Computed values

- CH₃C(O)CHCCHC* + O* → CH₂C(O)CHCCHC* + OH* step on the (0001) surface of Ru: rev-vdW-DF2 (remark: the barrier may be too low, as DFT didn't follow the whole path) C-H distance in the transition state (breaking bond) 1.62 Å, H-O distance in the transition state (forming bond) 1.12 Å, magnitude of the transition state's imaginary frequency (rigid slab) 767 cm-1, net Bader charge on the adsorbate in the transition state -1.90 e, zero-point correction to the forward barrier -0.16 eV